- HfFeCoGa in No. 216, point defect Ni_Co, sublattice concentration 1/8: DFT-r2SCAN lattice parameter a 5.963 Å, ⟨dNN⟩ (dopant site, 8-fold coordination) 2.594 Å, change in average atomic volume 0.243 %
- wurtzite-derived MgGeN2, point defect Co_Ge, sublattice concentration 1/8: r2SCAN+rVV10 net μ_spin per cell 5 μ_B, highest spin magnetic moment among all atomic sites 2.930 μ_B
- Pd6AgSb in No. 123, point defect V_Ag^{0}, 32-atom host supercell: DFT-r2SCAN average nearest-neighbor outward relaxation at the defect site -0.042 Å, maximum displacement of a host atom from its unrelaxed position 0.047 Å
- Mg3ZrPd4 in P4/mmm, neutral Zr-on-Pd antisite (8-fold site), 32-atom cell: mBEEF density of states within about 0.4 eV of the Fermi energy 0.524 states/eV per atom
- Y4RuCu3(110) in No. 123, t_film = 9.6 Å: DFT-PBEsol density of states within about 0.2 eV of the Fermi energy 0.849 states/eV per atom
- Ta3MnSe8 in No. 44, point defect Bi_Se (site 4 of 4), sublattice concentration 1/16: DFT-PBEsol (remark: not the ground state; doubtful: it includes the strain energy of another functional's geometry) ΔE_sub 1.1 eV
- La9Co2Sn3 in No. 164, point defect V_Co^{0}, 28-atom supercell, elemental reference states: DFT (LDA) (remark: doubtful: it includes the strain energy of another functional's geometry) formation enthalpy 0.2 eV
- ZnSiAs2 in No. 40: DFT-r2SCAN formation energy from the elements -0.2 eV atom⁻¹ [measured: ZnSiAs2 (I-42d): formation enthalpy -92.9 kJ/mol]
- Mn5Rh in P-62m, (10-10) surface, 3.8 Å film: DFT (LDA) (remark: doubtful: the cells may differ in a second way, such as a distortion that only some of them made, so their differences needn't come from the stated change) total magnetic moment per atom 2.6 μB per atom
- TiCu4Al in No. 65: EAM (force field) atomic volume 14 A^3/atom
- WPt3Cu2 in No. 123: PET-OMAD-S (machine-learned potential) atomic volume 14 A^3/atom
- CdI2-type SiS2 in No. 164, point defect Cu_Si, sublattice concentration 1/9: DFT (LDA) (remark: doubtful) net μ_spin per cell 0.002 μ_B, highest spin magnetic moment among all atomic sites 0.000 μ_B
- La2AuCu2 in No. 127, point defect Co_Cu, sublattice concentration 1/12: r2SCAN+rVV10 (remark: doubtful: it includes the strain energy of another functional's geometry) ΔE_sub 0.3 eV
- NpB6 in No. 123, point defect V_Np^{0}, 28-atom host supercell: DFT-HSE06 (remark: doubtful: the moment doesn't fit the electron count, so bands are partly filled on this k-mesh) theoretical highest occupied to lowest unoccupied eigenvalue gap 0.000 eV, net μ_spin per cell 4 μ_B, highest spin magnetic moment among all atomic sites 3.760 μ_B
- Zn3In2Ge3N8 in Pm: DFT-HSE06 theoretical maximum gap around the Fermi energy 1.329 eV, theoretical highest occupied to lowest unoccupied eigenvalue gap 1.329 eV
- CuAl5(101) in No. 123, t_film = 5.4 Å: DFT-PBEsol surface energy per unit area 1.2 J m⁻²